Computed values

Calculations on MgCdTe2 (magnesium cadmium telluride) (space group I-42d, tetragonal) with r²SCAN+rVV10 yield a percent change of axes for 1 percent of volume (a) of 0.34 and a percent change of axes for 1 percent of volume (c) of 0.32. Calculations on Rb2PtC2 (space group P-3m1) with r2SCAN meta-GGA yield a mean phonon frequency (Rb) of 72 cm-1, a mean phonon frequency (Pt) of 101 cm-1 and a mean phonon frequency (C) of 644 cm-1. With r²SCAN+rVV10 and r²SCAN, we obtain for KZnSb (potassium zinc antimonide) (space group P-6m2, hexagonal) a strongest Raman line of 215 cm-1, a strongest Raman line percent of area of 88, a strongest Raman line efficiency of 4200 ×10⁻⁹ per cm per sr, a total Raman efficiency of 4800 ×10⁻⁹ per cm per sr and a mean electronic permittivity of 9.21. Calculations on beta-ZnMoO4 with r2SCAN meta-GGA yield a strongest infrared line of 556 cm-1, a strongest infrared line's intensity of 1929 km/mol, a total infrared intensity of 6584 km/mol and a highest polar longitudinal frequency of 899 cm-1. Calculations on natalyite (NaVSi2O6) (at T = 300 K) with r²SCAN+U yield a lattice thermal conductivity of 8.5 W/(m K), an isotopically pure lattice thermal conductivity of 8.5 W/(m K), a lattice thermal conductivity in 100 nm grains of 5.7 W/(m K), a lattice thermal diffusivity of 3.3 mm²/s, an isochoric heat capacity of 2.57 MJ/(m³ K) and a heat capacity weighted anharmonic linewidth percent of frequency of 1.4. With r²SCAN+rVV10 and r²SCAN, we obtain for TiOF2 (space group C222_1, orthorhombic) a strongest Raman line of 418 cm-1, a strongest Raman line percent of area of 43, a strongest Raman line efficiency of 310 ×10⁻⁹ per cm per sr, a total Raman efficiency of 700 ×10⁻⁹ per cm per sr and a mean electronic permittivity of 3.69. With r²SCAN+SOC, we obtain for conduction-band electrons in Ba2YAuO6 (barium yttrium gold oxide) (space group Fm-3m, cubic) a Seebeck coefficient at 300 K (doping 1e+18 per cm³) of -648 μV/K, a Seebeck coefficient at 300 K (doping 1e+19 per cm³) of -449 μV/K, a Seebeck coefficient at 300 K (doping 1e+20 per cm³) of -252 μV/K and a Seebeck coefficient at 300 K (doping 1e+21 per cm³) of -81 μV/K. With r2SCAN meta-GGA, we obtain for MnFeGe (space group P-3m1) a thermal pressure at 300 K (a) of 5.2 MPa/K, a thermal pressure at 300 K (b) of 5.2 MPa/K and a thermal pressure at 300 K (c) of 4.8 MPa/K. With r²SCAN+U, we obtain for Fe6O7F5 (space group C2) an isochoric specific heat at 298 K of 0.651 J/(g K). Calculations on SrRu2O6 (space group P-31m) (at 600 K) with r2SCAN meta-GGA yield a median speed (heat carriers along the best direction) of 2.2 km/s and a median lifetime (heat carriers along the best direction) of 3.6 ps. Calculations on BaI2 (barium iodide) (space group P-62m, hexagonal) with r²SCAN+rVV10 and r²SCAN (remark: signs depend on the cell's orientation) yield a piezoelectric strain coefficient (d11) of -22.0 pC/N. With HSE06+SOC, we obtain for conduction-band electrons in Pb8Zn(BO3)6 (space group R-3, rhombohedral) a highest power factor over relaxation time (300 K) of 12 ×10¹⁰ W/(m K² s), a highest power factor over relaxation time (600 K) of 14 ×10¹⁰ W/(m K² s) and a highest power factor over relaxation time (900 K) of 15 ×10¹⁰ W/(m K² s).